W(110) (clean surface), reaction Hf(NMe2)4 → C8H23HfN4* + H* (by C-H scission; Hf(NMe2)4 = tetrakis(dimethylamido)hafnium) at a full inhibitor layer of FC6H4NH2 (bound by FC6H4NH2 → C6H5NF* + ½ H2; 2.7 per nm²), less one molecule per cell,, simulation cell cross-section 1.48 nm² | optB88-vdW//r2SCAN+rVV10 (remark: not checked against measurements) | apparent activation energy relative to the separated reactants: -0.78 eV | ETS − EIS, with the adsorbed state as initial state (IS): 0.42 eV | increase in TS energy caused by the inhibitor, relative to the uninhibited surface, each at its best site: 2.15 eV | reaction energy to the adsorbed products, relative to the separated reactants: -1.65 eV
a-HfO2 with an OH site density of 6.7 sites/nm², reaction [C4H9S]* + LaCp3 → C5H5* + [C4H9S]La(C5H5)2* (LaCp3 = tris(cyclopentadienyl)lanthanum) at a full inhibitor layer of butanethiol (bound by BuSH + OH* → C4H9S* + H2O; 3.3 per nm²), simulation cell cross-section 1.19 nm² | ωB97M-V//r2SCAN+rVV10 (remark: not checked against measurements; an unconfirmed saddle; one patch of a glass that a learned potential made) | apparent activation energy relative to the separated reactants: -0.19 eV | ETS − EIS, with the adsorbed state as initial state (IS): 1.29 eV
Cu(100) (clean surface), reaction HfCp(NMe2)3 → Hf(C5H5)(NMe2)2* + NMe2* (HfCp(NMe2)3 = (cyclopentadienyl)tris(dimethylamido)hafnium), simulation cell cross-section 1.01 nm² | RPBE//r2SCAN+rVV10 (remark: r2SCAN+rVV10 missed its lab check on barriers; crowded by its periodic images) | apparent activation energy relative to the separated reactants: 2.48 eV
Ru(0001) (clean surface), reaction Hf(MeCp)2Me2 → Hf(MeCp)Me2* + MeCp* (Hf(MeCp)2Me2 = dimethylbis(methylcyclopentadienyl)hafnium) at a full inhibitor layer of aniline (bound by aniline → C6H6N* + ½ H2; 1.9 per nm²), less one molecule per cell,, simulation cell cross-section 1.57 nm² | r2SCAN+rVV10 (remark: not checked against measurements; from a constrained structure, not a true saddle; other bonds change too) | apparent activation energy relative to the separated reactants: -1.98 eV | increase in TS energy caused by the inhibitor, relative to the uninhibited surface, each at its best site: 0.95 eV
wurtzite CoO(0001) with 5.7 bridging OH per nm² (a model of cobalt's native oxide), reaction O-H* + Ru(tmm)(CO)3 → O-Ru(CO)3(tmm·H)* (Ru(tmm)(CO)3 = tricarbonyl(trimethylenemethane)ruthenium) at a full inhibitor layer of butanethiol (bound by BuSH + OH* → C4H9S* + H2O; 5.7 per nm²), less one molecule per cell,, 1.40 nm² cell | rev-vdW-DF2//r2SCAN+rVV10 (remark: not checked against measurements; a higher saddle may lie on the way; from a constrained structure, not a true saddle; this method nearly closes the oxide's gap) | apparent activation energy relative to the separated reactants: 2.91 eV | ETS − EIS, with the adsorbed state as initial state (IS): 3.32 eV | increase in TS energy caused by the inhibitor, relative to the uninhibited surface, each at its best site: 2.47 eV
a-SiO2 with an OH site density of 4.1 sites/nm², reaction O-[C3H9Si]* + Ni(dmap)2 → O-Ni(dmap)* + [C3H9Si]dmap (Ni(dmap)2 = bis(1-dimethylamino-2-propoxo)nickel) at a full inhibitor layer of (dimethylamino)trimethylsilane (bound by SiMe3(NMe2) + H* → SiC3H9* + C2H7N; 2.8 per nm²), less one molecule per cell,, simulation cell cross-section 1.45 nm² | HSE06-D3(BJ)//r2SCAN+rVV10 (remark: not checked against measurements; one patch of a glass that a learned potential made; the slab has a lower form) | apparent activation energy relative to the separated reactants: 1.97 eV | ETS − EIS, with the adsorbed state as initial state (IS): 2.94 eV | ΔE, separated reactants → separated products: 1.48 eV
clean (100) surface of TiN, reaction Mo(CO)6 → Mo(CO)5* + CO* at a full inhibitor layer of pyrrole (bound by pyrrole → C4H4N* + ½ H2; 3.9 per nm²), simulation cell cross-section 1.78 nm² | optB88-vdW//r2SCAN+rVV10 (remark: not checked against measurements; from a constrained structure, not a true saddle; the inhibitors move aside, over an unknown barrier) | apparent activation energy relative to the separated reactants: 1.53 eV | ETS − EIS, with the adsorbed state as initial state (IS): 2.23 eV | increase in TS energy caused by the inhibitor, relative to the uninhibited surface, each at its best site: 2.34 eV
amorphous Si3N4 with 4.3 NH2 and 4.3 NH per nm², reaction N-H* + CCTBA → N-Co2(CO)6(C6H10·H)* (with further changes of bonds; CCTBA = dicobalt hexacarbonyl tert-butylacetylene), 1.16 nm² cell | r2SCAN+rVV10 (remark: this method missed its lab check on barriers; a higher saddle may lie on the way; a lower path may exist; its edge-sharing tetrahedra may be unusually reactive; one patch of a glass that a learned potential made; the slab has a lower form) | apparent activation energy relative to the separated reactants: 1.40 eV
(2×1)-O/Mo(110) with 1/2 ML of O at 3-fold sites, reaction [C6H5N]H* + Hf(NMe2)4 → [C6H5N]Hf(NMe2)3* + HNMe2 (Hf(NMe2)4 = tetrakis(dimethylamido)hafnium) at a full inhibitor layer of aniline (bound by aniline → C6H6N* + ½ H2; 3.9 per nm²), less one molecule per cell,, simulation cell cross-section 1.82 nm² | r2SCAN+rVV10 (remark: not checked against measurements; from a constrained structure, not a true saddle) | apparent activation energy relative to the separated reactants: 0.58 eV | ETS − EIS, with the adsorbed state as initial state (IS): 1.51 eV
a-Si2N2O with NH2, OH and NH surface densities of 1.7, 3.4 and 3.4 nm⁻², reaction O-[C3H9Si]* + Hf(NMe2)4 → O-Hf(NMe2)3* + [C3H9Si]NMe2 (Hf(NMe2)4 = tetrakis(dimethylamido)hafnium) at a full inhibitor layer of (dimethylamino)trimethylsilane (bound by SiMe3(NMe2) + H* → SiC3H9* + C2H7N; 2.5 per nm²), simulation cell cross-section 1.18 nm² | rev-vdW-DF2//r2SCAN+rVV10 (remark: not checked against measurements; an unconfirmed saddle; its edge-sharing tetrahedra may be unusually reactive; one patch of a glass that a learned potential made; the slab has a lower form) | apparent activation energy relative to the separated reactants: 2.04 eV | ETS − EIS, with the adsorbed state as initial state (IS): 2.59 eV